SrCeO3 (strontium cerium oxide) (No. 62)
functional: PBEsol
shear modulus: 53 GPa
Young's modulus: 139 GPa

zinc-blende ruthenium monocarbide
functional: r2SCAN+rVV10
energy of formation: 0.4 eV per atom

Ir2Ba4NaKO12 (No. 2)
functional: r²SCAN
mass that the first step gives off as O2: 0.4 %

BiBeSrH (No. 186)
functional: r²SCAN
net moment: 0.0 μB per atom

Sn2Te3 (No. 166)
functional: PBEsol
shear modulus: 10 GPa
Young's modulus: 28 GPa

Lu2Se3 (lutetium sesquiselenide) (No. 2)
functional: r²SCAN
bulk modulus: 58 GPa

Ta2NbW4Re2 (I4/mmm), (110) surface
functional: r²SCAN
surface energy: 3.4 J/m²

Mg9Sb2Te6 (P-3m1)
functional: r2SCAN+rVV10
bulk modulus: 50 GPa

Ir3RuSb3Te2S3 (No. 146)
functional: r2SCAN+rVV10
net moment: 0.0 μB per atom

Cd2Tl6Br3Cl7 (No. 8), (11-1)-oriented surface
functional: r2SCAN+rVV10
surface energy: 0.3 J/m²

HfCe2N3 (No. 164)
functional: r²SCAN
bulk modulus: 169 GPa

LiMnO4 (Cmcm)
functional: r2SCAN+rVV10
shear modulus: 27 GPa
Young's modulus: 65 GPa

Co2Ta2GeSi (No. 122), (102)-oriented surface, no spin
functional: r²SCAN
ionization potential: 4.5 eV

BiPtK (No. 139)
functional: r2SCAN+rVV10
shear modulus: 7 GPa
Young's modulus: 18 GPa

Lu2Ca2LiNaSi2O8F4 (No. 4)
functional: r²SCAN
density: 4.50 g/cm³
energy above competing phases: 62 meV/atom
cohesive energy: 6.00 eV/atom

HoTlSe2 (No. 166)
functional: HSE06+D3
remark: 4f levels left out
theoretical band gap: 1.6 eV

Rb4W4O13 (P4/mmm)
functional: r²SCAN
shear modulus: 58 GPa
Young's modulus: 152 GPa

BiGa2O3F3 (P31m)
functional: r2SCAN+rVV10
exfoliation energy: 66.5 meV/Å²

In2Zn3O6 (No. 11), (001)-oriented surface, slab: large
functional: the study of adsorption in HSE06 (starting from r2SCAN's structures)
adsorption energy of CO by HSE06: -0.09 eV

RbCdCl3 (rubidium cadmium trichloride) (No. 62), (010)-oriented surface
functional: r2SCAN+rVV10
surface energy: 0.3 J/m²

Sn5In6Ni6Co3Rb2 (No. 160)
functional: r2SCAN+rVV10
volume: 20 Å³ per atom

Ni6P2S (P-62m), (30-32) surface, no spin
functional: r2SCAN+rVV10
surface energy: 0.9 J/m²

BaCa4Te5 (R-3m)
functional: r2SCAN+rVV10
bulk modulus: 39 GPa

Er8Os5Cu3 (P4/mmm)
functional: r²SCAN
remark: 4f moments left out
net moment: 0.0 μB per atom

ZnNi2Co2 (No. 139)
functional: r²SCAN
largest atomic moment: 1.99 μB
magnetisation: 0.00 T
size of the spin polarisation at Fermi level: 0.00 %
lead of parallel spins over the best other order: -8 meV per magnetic atom

MnCoCu2O4 (No. 10)
functional: r2SCAN+U
largest atomic moment: 2.83 μB
magnetisation: 0.00 T
lead of parallel spins over the best other order: -7 meV per magnetic atom

CdIn2Se4 (P4122)
functional: r2SCAN+rVV10
bulk modulus: 64 GPa

In4Cd2Li3NaS10 (No. 4), Ca-on-In substitution
functional: r2SCAN+rVV10, against HSE06's band edges
defect's donor level, below the conduction-band bottom: 2.12 eV
defect's acceptor level, above the valence-band top: 1.07 eV
defect's deepest level, from the nearer band edge: 1.07 eV

In5CuSe4S4 (No. 216)
functional: r2SCAN+rVV10
volume: 24 Å³ per atom

Ca2LiIBr2ClF (No. 2)
functional: r2SCAN+rVV10
energy of formation: -2.5 eV per atom

Zr3HfLiNaN6 (No. 151), (2-1-14)-oriented surface
functional: PBEsol
surface energy: 1.1 J/m²

Ni8Si (No. 139)
functional: r2SCAN, from the Fermi surface
mean plasma frequency: 5.47 eV